First-principles data

Within HSE06 on r²SCAN geometries, a Zn atom (bonded to 4 O; 2.38 Å from the defect) at interstitial H (charge +1; as a hydroxyl; nearest metals Zn at 2.3 Å, Zn at 2.4 Å, Zn at 2.5 Å, Zn at 2.5 Å and Zn at 2.8 Å) in amorphous In-Zn-O with In:Zn = 1:5 (remark: such values missed their lab check; a learned potential made the glass) is found to have a quadrupole coupling C_Q of ⁶⁷Zn of 21.6 MHz.